Computed values

Sr₅Ge₃ in I4/mcm, neutral V_Sr defect, 4c position, (x, y, z) = (0, 0, 0), strontium-rich environment by r²SCAN => ΔEf without atomic relaxation 2.34 eV
Ta₂Pt₃S₈ in Pbam, neutral V_S defect, Wyckoff position 4h (0.07, 0.37, 0.5), in the S-rich limit by r²SCAN => ΔEf without atomic relaxation 2.59 eV, change in total magnetization 0.0 μ_B
Nd₂BC in C2/m, neutral V_Nd defect, under Nd-rich conditions, 4i site with fractional coordinates 0.06, 0, 0.36 by r2SCAN+rVV10 => ΔEf without atomic relaxation 3.71 eV
LaYCu₂O₂Te₂ in P4mm, neutral V_Cu defect, at the Cu-rich extreme by r²SCAN => ΔEf without atomic relaxation -0.12 eV